Formula; Space group; System; Method; Remark; Result; measured
Al5AsP4; Imm2, orthorhombic; -1% [100] uniaxial strain; PET-MAD-S 1.6 (machine-learned potential); -; "strain energy per atom 0.809 meV/atom; uniaxial tensile stress (negative in compression) -1.240 GPa"; -
F6Rb2Sn; P-3, trigonal; -; HSE06@PBE; -; theoretical lowest direct band-gap energy E_dir 7.492 eV; -
KLiTa2O6; Cmmm; -; PBE; -; "softest optical mode frequency at q = 0 (negative if unstable) -208.9 cm⁻¹; one-third of the trace of the high-frequency dielectric tensor 5.375; directionally averaged long-wavelength refractive index 2.318"; -
Cd2S3Se3Sn4; P2/m, monoclinic; ε_biax = +1% in the (100) plane; PET-OMAD-S (machine-learned potential); -; "strain energy per atom 1.107 meV/atom; half-trace of the in-plane stress tensor (compression negative) 0.747 GPa"; -
O2Si; Pna2_1, orthorhombic; +3.6% [010] uniaxial strain; PBEsol; -; "strain energy per atom 2.164 meV/atom; uniaxial tensile stress (negative in compression) 1.657 GPa"; -
GaP; R-3m, rhombohedral; under an applied pressure of 8 GPa; LDA; -; hole effective mass mh* harmonically averaged over directions 0.240 m₀; GaP (zincblende, F-43m) at ambient pressure: hole mass 0.5 m_e (300 K)
Si5GeP8; Pm; -; r2SCAN; -; "density 2.675 g/cc; nearest-neighbor distance averaged over all atoms 2.233 Å; lattice parameter a 9.563 Å; unit cell dimension b 3.599 Å; lattice parameter c 9.570 Å; interaxial angle β in the conventional cell 119.7 deg"; -
AlZr2NbO8; I-4; -3% uniaxial strain along [001], other dimensions held; r2SCAN; -; electron effective mass 1.35 m₀; -
AsBrMg2; R-3m, rhombohedral; keeping the Mg2PBr lattice; PBE; -; "nearest-neighbor distance averaged over all atoms 2.705 Å; average distance from the As site to its 6 nearest neighbors 2.597 Å"; -
B19 PdTi; Pmma, orthorhombic; under uniaxial strain of +4.5% in the [010] direction, other dimensions fixed; r2SCAN; -; "mean density of states in a window of roughly ±0.2 eV centred on EF 1.215 states/eV per atom; average vF 2.730 10⁵ m/s; strain energy per atom 23.45 meV/atom; uniaxial tensile stress (negative in compression) 9.762 GPa"; -
AlO4Ru2; Fd-3m, cubic; -; PET-OMat-S (machine-learned potential); without LO-TO splitting; highest Γ-point phonon frequency 645 cm⁻¹; -
AlB2-type TiB2; P6/mmm; -1% biaxial strain in the (11-20) plane; revPBE; -; mean density of states in a window of roughly ±0.2 eV centred on EF 0.121 states/eV per atom; -